Computed values

| formula | symmetry | functional | result |
|---|---|---|---|
| ScPdSn | P-62c | DFT (r2SCAN) | crystallographic density Dx 7.70 g/cm^3; cohesive energy of the solid 4.68 eV per atom; electronic density of states at the Fermi level N(EF) 0.32 per eV per atom |
| monoclinic KAuBr3 | C2/m | DFT (r2SCAN) | crystallographic density Dx 4.80 g/cm^3; energy relative to competing phases 8 meV/atom; cohesive energy of the solid 2.61 eV per atom |